Computed values

r²SCAN with HSE06 band edges gives Co substituting for Ge (CoGe) in Ag$_{4}$HgGe$_{2}$S$_{7}$ [Cc] (4a site (0.35, 0.33, 0.78), most favorable growth conditions for the defect) an E$_{form}$ at the VBM (q = +1) of 0.98 eV, an E$_{form}$ at the VBM (q = -1) of 1.85 eV and an E$_{form}$ at the VBM (q = -2) of 2.96 eV. r2SCAN gives a LaRh$_{2}$Ge$_{2}$(103) slab [I4/mmm] (outermost layer Rh, subsurface Ge) a perpendicular relaxation of the outermost rhodium atoms away from the slab's central plane of -0.45 Å. HSE06 gives a TbPS$_{4}$(112) slab [I4$_{1}$/acd] (outermost layer S, subsurface half a layer of S and S, from the bulk band edges) (remark: 4f levels left out) an ionisation energy of 7.19 eV. r2SCAN predicts that a random alloy of Nb0.75V0.25 [Im-3m] has an enthalpy of mixing of 48.2 meV per atom, a regular-solution interaction parameter of 0.257 eV per shared site, a crystal density of 8.10 g/cm3 and a departure of the cell volume from Vegard's law (positive if larger) of 1.0 %.